First-principles data

Rb3LuP2 (space group Ibam) / r²SCAN+rVV10 shifted to the HSE06 gap / index of refraction for a-polarized light (589 nm): 2.60 / RI at 589 nm (along b): 2.58 / refractive index along the c axis at 589 nm: 2.69
EuSr2Na3Sb2As (space group Amm2) / r²SCAN+rVV10 shifted to the HSE06 gap / index of refraction for a-polarized light (589 nm): 2.74 / RI at 589 nm (along b): 3.04 / refractive index along the c axis at 589 nm: 3.03
Ca2MnVO7 (space group Cm) / r²SCAN+U shifted to the HSE06 gap / refractive index at 589 nm in a direction 19° from the a axis: 1.95 / RI at 589 nm (along b): 2.04 / refractive index (589 nm, 31° from c): 2.07
Ga2Te2S (space group Imm2) / r²SCAN+rVV10 shifted to the HSE06 gap / index of refraction for a-polarized light (589 nm): 3.19 / RI at 589 nm (along b): 3.19 / refractive index along the c axis at 589 nm: 3.03
Ag3Na3As2 (space group R-3m) / r²SCAN shifted to the HSE06 gap / refractive index at 589 nm (E ⊥ c): 4.67 / refractive index along the c axis at 589 nm: 3.99
CrCoLi2O4 (space group P2/m) / r²SCAN+U shifted to the HSE06 gap / refractive index at 589 nm normal to the ab plane: 2.05 / RI at 589 nm (along b): 2.25 / index of refraction for a-polarized light (589 nm): 2.26
WMnYNaO6 (space group P21) / r²SCAN+U shifted to the HSE06 gap / refractive index along the c axis at 589 nm: 2.14 / refractive index at 589 nm normal to the bc plane: 2.21 / RI at 589 nm (along b): 2.25
TiFe2Cl8 (space group C2/m) / r²SCAN+U+rVV10 shifted to the HSE06 gap / refractive index (589 nm, 45° from c): 0.17 / RI at 589 nm (along b): 2.01 / refractive index at 589 nm in a direction 44° from the a axis: 2.10
NpIn2Br4Cl2 (space group C2/m) / r²SCAN+rVV10 shifted to the HSE06 gap / RI at 589 nm (along b): 2.17 / refractive index (589 nm, 28° from c): 2.17 / refractive index at 589 nm in a direction 35° from the a axis: 2.26
ordered KNa0.5Li0.5S (space group Ibam) / r²SCAN shifted to the HSE06 gap / index of refraction for a-polarized light (589 nm): 1.91 / RI at 589 nm (along b): 1.93 / refractive index along the c axis at 589 nm: 1.91
GaBiO3 (space group Cm) / r²SCAN shifted to the HSE06 gap / refractive index (589 nm, 14° from c): 2.19 / RI at 589 nm (along b): 2.33 / refractive index at 589 nm in a direction 17° from the a axis: 2.34
RhCs2Br5 (space group I4mm) / r²SCAN+rVV10 shifted to the HSE06 gap / refractive index at 589 nm (E ⊥ c): 2.20 / refractive index along the c axis at 589 nm: 1.90
V2UAg2Se6 (space group C2/m) / r²SCAN shifted to the HSE06 gap / refractive index at 589 nm in a direction 11° from the a axis: 2.92 / RI at 589 nm (along b): 2.89 / refractive index (589 nm, 19° from c): 3.08
Sn(CH3)2(SCN)2 (space group Pmmn) / r²SCAN+rVV10 shifted to the HSE06 gap / index of refraction for a-polarized light (589 nm): 1.72 / RI at 589 nm (along b): 1.81 / refractive index along the c axis at 589 nm: 2.15
MgBaHF3 (space group Cmcm) / r²SCAN shifted to the HSE06 gap / index of refraction for a-polarized light (589 nm): 1.59 / RI at 589 nm (along b): 1.57 / refractive index along the c axis at 589 nm: 1.62
PtPb2O6 (space group Pnnm) / r²SCAN shifted to the HSE06 gap / index of refraction for a-polarized light (589 nm): 2.70 / RI at 589 nm (along b): 3.39 / refractive index along the c axis at 589 nm: 2.86
LaCa2NaS4 (space group P2/m) / r²SCAN shifted to the HSE06 gap / refractive index at 589 nm in a direction 40° from the a axis: 2.27 / RI at 589 nm (along b): 2.29 / refractive index (589 nm, 22° from c): 2.35
C6H12ClCuNO5 (space group Cc) / r²SCAN+rVV10 shifted to the HSE06 gap / RI at 589 nm (along b): 1.64 / index of refraction for a-polarized light (589 nm): 1.65 / refractive index at 589 nm normal to the ab plane: 1.69
NbTiRbO5 (space group Pnma) / r²SCAN shifted to the HSE06 gap / index of refraction for a-polarized light (589 nm): 2.13 / RI at 589 nm (along b): 2.03 / refractive index along the c axis at 589 nm: 2.04
Hf3In2Cu2Se8 (space group C2/m) / r²SCAN shifted to the HSE06 gap / refractive index at 589 nm in a direction 7° from the a axis: 3.39 / RI at 589 nm (along b): 3.72 / refractive index n for 589 nm light polarised almost normal to the a–b plane: 3.88
HfMnLi2O4 (space group I-4m2) / r²SCAN+U shifted to the HSE06 gap / refractive index at 589 nm (E ⊥ c): 1.96 / refractive index along the c axis at 589 nm: 1.99
C9H16O4 (space group C2/c) / r²SCAN+rVV10 shifted to the HSE06 gap / refractive index (589 nm, 34° from c): 1.57 / refractive index at 589 nm in a direction 11° from the a axis: 1.61 / RI at 589 nm (along b): 1.63
MoAg2O5 (space group C2/c) / r²SCAN shifted to the HSE06 gap / refractive index (589 nm, 7° from c): 1.60 / RI at 589 nm (along b): 2.53 / n(589 nm) nearly ⊥ bc: 3.20
ordered BCl2I (space group Pm) / r²SCAN+rVV10 shifted to the HSE06 gap / RI at 589 nm (along b): 1.61 / refractive index at 589 nm in a direction 5° from the a axis: 1.85 / refractive index n for 589 nm light polarised almost normal to the a–b plane: 1.94